[PBEsol] La2 P1 Sr1 in R3m, (11-20) slab, 6.1 Å thin film: electronic DOS in a window of about ±0.2 eV centered on the Fermi energy = 1.476 states/eV per atom